- RbCaSb in P4/nmm: DFT-r2SCAN E_form -1.00 eV atom⁻¹
- tetragonal lanthanum orthovanadate: DFT-r2SCAN E_form -3.30 eV atom⁻¹
- SmBi2O4Br in P4/mmm: HSEsol E_form -2.06 eV atom⁻¹
- ThFeC in P42/mmc: DFT-r2SCAN E_form -0.27 eV atom⁻¹
- Li5Nb6O18 in P1: DFT-r2SCAN E_form -2.71 eV atom⁻¹
- Ag2HgGeSe3S in Pmn21: r2SCAN+rVV10 E_form -0.24 eV atom⁻¹
- La2YAs2 in R-3m: DFT-r2SCAN E_form -1.41 eV atom⁻¹
- LiPd2Cu5 in Pbam: DFT-r2SCAN E_form -0.15 eV atom⁻¹
- Cs2NaAlP2 in Ibam: r2SCAN+rVV10 E_form -0.72 eV atom⁻¹
- ScPd3Sn in Cmcm: DFT-r2SCAN E_form -0.81 eV atom⁻¹
- Zr2Hg3In3 in Pmmm: r2SCAN+rVV10 E_form -0.32 eV atom⁻¹
- MgRhBi2 in P-3m1: DFT-r2SCAN E_form -0.28 eV atom⁻¹
- CaPr2Te4 in P2/m: r2SCAN+rVV10 E_form -1.74 eV atom⁻¹
- InB3O6 in R3: DFT-r2SCAN E_form -2.22 eV atom⁻¹
- GaPb2Sb in I-42d: r2SCAN+rVV10 E_form 0.12 eV atom⁻¹
- potassium calcium triiodide (KCaI3) in Cmcm: DFT-r2SCAN E_form -1.80 eV atom⁻¹
- Ag4Cd8Pb in I4/mmm: DFT-r2SCAN E_form -0.04 eV atom⁻¹
- Pb2TiO4 in Pmn21, treated as non-magnetic: r2SCANh E_form -2.07 eV atom⁻¹
- ordered HgTe0.75S0.25 in I-42m: DFT-r2SCAN E_form -0.19 eV atom⁻¹
- Cd8Al8Sb8Te7Se in P1: HSEsol E_form -0.40 eV atom⁻¹
- Ag16Sn7WTe8S16 in Fmm2: r2SCANh E_form -0.27 eV atom⁻¹
- Sc6GeS4 in Cmcm: DFT-r2SCAN E_form -1.75 eV atom⁻¹
- cubic lead titanium oxide: r2SCANh E_form -2.52 eV atom⁻¹; vs experimental value: PbTiO3 (P4mm): formation enthalpy -1195 kJ/mol, or -2.4765 eV/atom (298 K)
- Nb5Bi in C2/m: DFT-r2SCAN E_form 0.06 eV atom⁻¹